First-principles data

Q: What does HSE06 give for the rubidium platinum oxide Rb2PtO2 (Immm)?
A: The computed Eg is 3.19 eV.

Q: What does HSE06 give for the lithium thallium tin telluride Li2Tl2SnTe4 (Fmm2)?
A: The computed Eg is 1.14 eV.

Q: What does HSE06 give for the lithium scandium indium bromide Li2ScInBr6 (C2/m)?
A: The computed Eg is 2.18 eV.

Task: estimate the r2SCAN result for the titanium rhodium carbide Ti3RhC2 (P63/mmc).
Answer: computed Eg 0.00 eV

Q: What does r2SCAN give for the tungsten cobalt silicide WCoSi (Pnma) (NM calculation)?
A: The computed Eg is 0.00 eV.

Q: What does HSE06 give for the cesium lutetium zinc selenide CsLuZn3Se5 (R3m)?
A: The computed Eg is 2.51 eV.

Task: estimate the PBE result for the La-Mg-Pd compound La2MgPd2 (P4/mbm).
Answer: computed Eg 0.00 eV

Task: estimate the PBE result for Si3(BO3)4 (P-43m).
Answer: computed Eg 4.90 eV

Q: What does r2SCAN give for Sc2CSe (R-3m)?
A: The computed Eg is 0.00 eV.

Task: estimate the DD-r²SCANH with spin-orbit coupling result for the strontium bismuth oxide Sr4Bi2O (I4mm).
Answer: computed Eg 1.22 eV

Q: What does DD-RSH-CAM with spin-orbit coupling give for TlPbBrCl2 (Cmcm)?
A: The computed Eg is 3.49 eV.

Task: estimate the r2SCAN result for ScMn2Al3 (Pmmm).
Answer: computed Eg 0.00 eV